DFT results

amorphous indium gallium zinc oxide with an atomic ratio of In:Ga:Zn = 2:1:1, O atom (bonded to 2 In and 1 Ga; 2.61 Å from the defect) at an O vacancy (charge +2; the missing O was bonded to 2 In and 2 Zn; nearest metals Zn at 1.8 Å, Zn at 2.1 Å, In at 2.3 Å, In at 2.7 Å and Ga at 3.3 Å) | DFT (r2SCAN) (remark: not checked against measurements; a learned potential made the glass; includes a lasting rearrangement of the glass; without the cell's charged background, about 0.2 eV higher per unit of positive charge; with the core hole its sign may differ) | O 1s binding energy shift in the initial-state approximation, relative to the O mean in the pristine film: 0.18 eV | initial-state contribution to the O 1s binding energy shift, referenced to the same atom with no defect present: 0.18 eV
reaction Ir(MeCp)* → Ir* + (MeCp)* on Ir(111) | rev-vdW-DF2 (remark: this method missed its lab check; DFT didn't follow the whole path) | activation energy from the adsorbed reactant: 1.25 eV
gas-phase dissociative electron attachment e⁻ + PtMe2 → PtMe⁻ + CH3 | B2GP-PLYP-D3(BJ)//ωB97X-D3(BJ) (remark: not checked against measurements) | 0 K thermochemical limit for the reaction: 1.19 eV
monoclinic HfO2 (space group P2_1/c), In replacing Hf, in its lowest form at each charge | DD-r2SCAN (remark: not checked against measurements) | relaxation volume of the defect with charge -1, electron chemical potential at the VBM: 4.0 Å3 | defect relaxation volume in charge state -1 at EF = E_CBM: 2.8 Å3 | slope of defect formation energy vs. (001) biaxial tensile strain, charge state -1, Fermi level at VBM: -70 meV/% | formation energy strain slope, uniaxial tension ∥ [100], q = -1, EF − E_VBM = 0: -60 meV/%
Na single atom on freestanding 1H-MoS2 (monolayer) with a 21.8° tilt grain boundary of 5-7 dislocation cores and S-S bonds | HSE06+rVV10 on r2SCAN+rVV10 geometries (remark: the same calculation in r2SCAN+rVV10 missed its lab check) | Eb at the lowest-energy site, relative to the free atom (positive = bound): 2.72 eV | penetration transition-state energy vs. free atom: 0.69 eV | energy change from an adatom on the pristine sheet to the most stable site: -1.25 eV | energy change from an adatom on the pristine sheet to the transition state for crossing the sheet: 2.15 eV
gas-phase dissociative electron attachment e⁻ + SiHEt → SiH⁻ + C2H5 | B2GP-PLYP-D3(BJ)//ωB97X-D3(BJ) (remark: not checked against measurements) | 0 K thermochemical limit for the reaction: 1.68 eV
lutetium platinum arsenide LuPtAs (space group P6_3/mmc), r2SCAN structure | r2SCAN + SOC + Boltzmann transport with a constant relaxation time (remark: the same calculation in r2SCAN missed its lab check on Hall coefficients for a constant mean free path; so anisotropic that a polycrystal's value can lie far from the mean) | ordinary Hall effect (OHE) coefficient in a weak a-axis magnetic field at 295 K (negative for electrons): -5.04 ×10⁻¹⁰ m³/C | 295 K low-field ordinary Hall coefficient (B along c, electrons negative, holes positive): 20.6 ×10⁻¹⁰ m³/C | direction-averaged ordinary low-field Hall coefficient RH at 295 K (negative for electrons): 3.50 ×10⁻¹⁰ m³/C
disordered RuO2 layer on Ru(0001), with 3.8 OH per nm² (a model of ruthenium's native oxide), HfCl4 adsorbed on a full inhibitor layer of (dimethylamino)trimethylsilane (bound by SiMe3(NMe2) + H* → SiC3H9* + C2H7N; 2.5 per nm²), less one molecule per cell,, 1.57 nm² cell | r2SCAN+rVV10 (remark: not checked against measurements; one patch of a glass that a learned potential made) | adsorption energy of the intact molecule, negative when bound: -2.49 eV
amorphous indium gallium zinc oxide with an atomic ratio of In:Ga:Zn = 1:1:4, Zn atom (bonded to 4 O; 3.80 Å from the defect) at an O vacancy holding one H (charge +1; as H on metal; the missing O was bonded to 1 In and 3 Zn; nearest metals Zn at 1.9 Å, Zn at 1.9 Å, Zn at 1.9 Å, In at 2.4 Å and Zn at 3.4 Å) | LAK on r2SCAN geometries (remark: such values missed their lab check; a learned potential made the glass) | ⁶⁷Zn quadrupolar coupling constant C_Q: -13.6 MHz
Al3Ta (space group I4/mmm), Al vacancy, D022 structure | RPBE + transition-state theory with r2SCAN vibrations (remark: the same calculation in r2SCAN missed its lab check on diffusion in compounds) | base-10 logarithm of the point-defect diffusivity (cm²/s) at 300 °C for migration within the basal plane: -10.4
H-terminated Si(110) (one H per surface Si atom), etch step H2O2(g) → H2O (near the surface, with no covalent bond to it) + O (on the site's own Si and its neighbour Si), with the surface's Si-Si (the named bond) parted (the first reaction of H2O2 near the Si-Si chain bond of (*Si)(*SiH)SiF2; once the site has reacted with 1 HF), 1.25 nm² cell | HSE06-D3(BJ)//r2SCAN+rVV10 with a CCSD(T) cluster correction (remark: not checked against measurements) | binding energy of the reactant to the surface (negative if bound): -0.29 eV | E(product) − E(separated reactants): -5.79 eV
amorphous In-Ga-Zn oxide (In:Ga:Zn = 3:1:2), O atom (bonded to 2 In and 1 Zn; to 3 In and 1 Zn without the defect; 2.61 Å from the defect) at an O vacancy holding two H (charge 0; as two H on metals; the missing O was bonded to 2 In and 1 Ga; nearest metals Ga at 1.8 Å, In at 2.1 Å, In at 2.4 Å, Ga at 3.4 Å and Zn at 3.5 Å) | LAK on r2SCAN geometries (remark: such values missed their lab check; a learned potential made the glass) | ¹⁷O quadrupole coupling constant (C_Q): 4.48 MHz
SiMe3Cl adsorbed on hydroxylated wurtzite ZnO(0001), with 5.6 bridging OH per nm², coverage 0.92 per nm², intact | rev-vdW-DF2//r2SCAN+rVV10 (remark: not checked against measurements; the slab has an unscreened polarization field; at best metastable, as a reacted form is lower in r2SCAN+rVV10) | E_slab+ads − E_slab − E_ads,free: -0.47 eV
Cu (space group Fm-3m), adsorbed atomic O on the (111) surface, unreconstructed, with the A step (close-packed, with a square microfacet), on the vicinal (557) surface with terraces 12.4 Å wide, one O per 7.6 Å of step | r2SCAN+rVV10 on rescaled PBEsol geometries (remark: not checked against measurements) | E_terrace − E_step (total energies at the most stable site of each kind, positive if the step is preferred): 0.22 eV | change in step energy per unit length on moving O from the terrace to the step: -29 meV/Å | base-10 logarithm of the occupation of the most favourable step site relative to the most favourable terrace site (dilute Boltzmann approximation, 25 °C): 3.7 | base-10 logarithm of the occupation of the most favourable step site relative to the most favourable terrace site (dilute Boltzmann approximation, 200 °C): 2.3 | base-10 logarithm of the occupation of the most favourable step site relative to the most favourable terrace site (dilute Boltzmann approximation, 400 °C): 1.6
Ta (space group Im-3m), interstitial H, most stable site, H next to 4 Ta, H taken from H2 gas | RPBE on rescaled r2SCAN geometries | E_sol (no ZPE): -0.26 eV | solution energy including r2SCAN zero-point energy: -0.16 eV
(21-30)-oriented 180° domain wall in MgTe with the wurtzite structure, an IDB* with a kink every 2½ cells, whose step moves those kinks | r2SCAN+rVV10 (remark: not checked against measurements; small changes of the gap are unreliable) | calculated VBM–CBM gap (of a single domain, on the supercell's k-mesh): 3.16 eV | calculated VBM–CBM gap (with the walls, on the supercell's k-mesh): 3.11 eV | valence band edge relative to the single-domain value: 0.07 eV | CBM relative to the single-domain CBM: 0.02 eV
PtSi(011) (axes b < a < c), Si-terminated, with an atomic Pt adlayer, 1.58 nm² cell | optB88-vdW//rev-vdW-DF2 (remark: not checked against measurements; the surface itself rearranges; may be far too high, as forms that rebuild the surface were set aside) | average formation energy per adsorbed species at 17.7 per square nanometre, referred to solid platinum: 0.00 eV
Ru (space group P6_3/mmc), under a constant hydrostatic pressure of 8 GPa, in shear on (0001) along [1-100], other stresses relaxed, stress and strain counted from the hydrostatic state | DFT (r2SCAN) (remark: not checked against measurements) | τ_ideal (true shear stress, first peak): 19.2 GPa | engineering shear strain γ at the ideal shear strength: 12.2 %
Nb_Si in the Mo(110)/a-SiO2/Mo(110) stack with 1.8 excess O per nm², 2.6 Å from the electrode's outer plane at interface 1, at a site bonded to 4 O, 8.9×10¹³ per cm² | DFT (r2SCAN) (remark: one site in one model; includes a wider rearrangement of the stack; not checked against measurements) | formation energy at the electrode's Fermi level (against bcc Nb and Si): 0.20 eV
amorphous indium gallium zinc oxide with an atomic ratio of In:Ga:Zn = 5:1:6, O atom (of a hydroxyl; neighbours Zn at 2.09 Å (which has 4 O), In at 2.32 Å (6 O), In at 2.39 Å (5 O); H at 0.968 Å; 0.97 Å from the defect) at interstitial H (charge +1; as a hydroxyl; nearest metals Zn at 2.6 Å, In at 2.7 Å, In at 2.7 Å, In at 2.9 Å and Zn at 2.9 Å) | LAK with a full core hole on r2SCAN geometries (remark: such values missed their lab check; a learned potential made the glass) | chemical shift of the O K absorption edge onset vs. the same atom with the defect absent: 1.60 eV | O K-edge NEXAFS centroid shift referenced to the same atom without the defect: 0.71 eV
α-quartz GeO2 (space group P3_121), B replacing Ge, charge 0, spin 1/2, about C1 symmetry | PBEsol on HSE06 geometries | total boron spin population: 0.00 electrons | total germanium spin population: -0.01 electrons | total oxygen spin population: 1.01 electrons
Si2CN4 (space group Aea2), Al replacing C | DD-RSH-CAM (remark: this method missed its lab check) | transition level (+/3+) above Ev: 2.11 eV | transition level (+/3+) below Ec: 5.36 eV | donor level (0/+) above Ev: 2.45 eV | donor level (0/+) below Ec: 5.02 eV | acceptor level (-/0) above Ev: 3.16 eV | acceptor level (-/0) below Ec: 4.31 eV
heavily doped InGaZnO4 (R3m) in which 1.4×10²¹ hafnium atoms per cm³ replace 11.1% of the zinc atoms, crystal with Ga and Zn in separate layers, periodic array of neutral dopants, at the undoped r2SCAN lattice, site symmetry m | DFT (r2SCAN) (remark: not checked against measurements; the cell's shape limits the site symmetry) | interatomic distance from Hf averaged over its first nearest neighbors (1NN): 2.033 Å | minimum nearest-neighbour distance of Hf: 1.967 Å | longest Hf nearest-neighbor bond length: 2.291 Å | displacement of the Hf atom from its ideal lattice site: 0.05 Å | mean radius R1 of the replaced atom's first coordination shell in the dopant-free host: 1.987 Å
amorphous indium gallium zinc oxide with an atomic ratio of In:Ga:Zn = 1:4:1, Ga atom (bonded to 4 O; 3.58 Å from the defect) at interstitial H (charge +1; as a hydroxyl; nearest metals Ga at 2.5 Å, Zn at 2.5 Å, In at 3.0 Å, Ga at 3.4 Å and In at 3.4 Å) | DFT (r2SCAN) (remark: such values missed their lab check; a learned potential made the glass) | C_Q (e²qQ/h) of ⁷¹Ga: 19.4 MHz | asymmetry parameter η of the electric field gradient tensor: 0.38
amorphous InGaZnO4, O atom (bonded to 1 In, 1 Ga and 2 Zn; to 1 Ga and 2 Zn without the defect; 3.64 Å from the defect) at an O vacancy holding one H (charge -1; as H on metal; the missing O was bonded to 1 In, 2 Ga and 1 Zn; nearest metals Ga at 1.8 Å, Ga at 2.1 Å, In at 2.3 Å, Zn at 2.4 Å and In at 3.7 Å) | HSE06 on r2SCAN geometries (remark: such values missed their lab check; a learned potential made the glass; metals trap two of the electrons, and in HSE06 such forms are almost never as stable as charge +1) | ¹⁷O quadrupole coupling constant (C_Q): -4.45 MHz
amorphous indium gallium oxide with an atomic In:Ga ratio of 2:1, In atom (bonded to 4 O and 1 H; to 6 O without the defect; 2.01 Å from the defect) at an O vacancy holding one H (charge +1; as H on metal; the missing O was bonded to 1 In and 2 Ga; nearest metals Ga at 2.1 Å, Ga at 2.5 Å, In at 3.1 Å, Ga at 3.2 Å and Ga at 3.6 Å) | DFT (r2SCAN) (remark: such values missed their lab check, which had only other elements; a learned potential made the glass; the sign means little, as η is near 1) | ¹¹⁵In quadrupole coupling C_Q (eQV_zz/h): 268 MHz | asymmetry parameter η of the electric field gradient tensor: 0.90
amorphous indium gallium zinc oxide with an atomic ratio of In:Ga:Zn = 2:2:1, In atom (bonded to 6 O at 2.07 to 2.53 Å), defect-free, quenched sample 5 | r2SCAN with semicore states (remark: such values missed their lab check, which had only other elements; a learned potential made the glass) | ¹¹⁵In quadrupole coupling C_Q (eQV_zz/h): -120 MHz
α-GaN, B-vacancy pair (B_Ga–Vac_Ga), net spin 1 μB at charge +2 and 0 μB at charge +1, in a metastable form at charge +1 | hybrid DFT (HSE06) (remark: the same atoms are lower as another defect; the spin is unsure; may be a broken-symmetry spin state) | ΔQ (+2/+1): 1.99 amu^½ Å | maximum displacement of any atom between the q = +2 and q = +1 geometries: 0.21 Å
initially bare diamond(100), with symmetric dimers (2×1), after adsorbing 4.0 O per nm², 1.01 nm² cell | r2SCAN+rVV10 (remark: a rebuilt layer, which a real surface needn't reach; from a provisional projection; its electronic state is in doubt; r2SCAN+rVV10's magnetism here may be an artefact) | ICOHP(O-C), mean for added O bonded to 2 C: -11.48 eV | mean O-C bond order (ICOBI) for added O bonded to 2 C: 0.94
AlCl3 on chlorinated r-TiO2(110) with terminal and bridging Cl densities of 2.6 and 2.6 nm⁻², coverage 0.87 per nm², intact | HSE06-D3//r2SCAN+rVV10 (remark: not checked against measurements; depends on the slab's thickness) | binding energy relative to ½ Al2Cl6 (negative = more stable than ½ Al2Cl6): -1.25 eV
clean RuAl(110) surface, I atom (bonded to Ti, and to 2 Ru of the surface; one of 3 alike) of intact adsorbed TiI4, coverage 1.00 per nm² | PBEsol ΔSCF on r2SCAN+rVV10 geometries (remark: its lab check passed, but had no case like this; partly dissociated, with a bond stretched by over 18%; at best metastable, as a reacted form is lower) | I 3d5/2 BE (vs. EF, one-point calibration to experiment): 620.02 eV
amorphous SiO2 surface bearing 4.1 OH groups per nm², reaction O-H* + SiH2(NEt2)2 → O-SiH(NEt2)2* + H2 (SiH2(NEt2)2 = bis(diethylamino)silane), 1.45 nm² cell | ωB97M-V//r2SCAN+rVV10 (remark: r2SCAN+rVV10 missed its lab check on barriers; one patch of a glass that a learned potential made; the slab has a lower form) | ΔE‡ relative to the separated reactants: 0.34 eV